First-principles data

Compound; Space group; Functional; Remark; Result
rubidium hexafluorozirconate; Cmcm; HSE06; -; "theoretical Eg^dir 8.16 eV; theoretical Eg (with SOC) 8.15 eV"
K3Pm3ZrS8; R-3m; HSE06; 4f levels left out; theoretical Eg^dir 2.71 eV
C18H6F18N2; P-1; HSE06; -; "theoretical Eg^dir 4.17 eV; theoretical Eg (with SOC) 3.99 eV"
CsRb2CrCl6; P2_1/c; r2SCAN+U+rVV10; -; theoretical Eg^dir 3.12 eV
C13H13FO4S; P-1; HSE06; -; "theoretical Eg^dir 4.52 eV; theoretical Eg (with SOC) 4.45 eV"
Cs2LiPuI6; C2/m; HSE06; -; theoretical Eg^dir 3.12 eV
Ba3MnNb2O9; P-3m1; HSE06; -; theoretical Eg^dir 3.05 eV
SrNpO4; C2/m; HSE06; -; theoretical Eg^dir 2.81 eV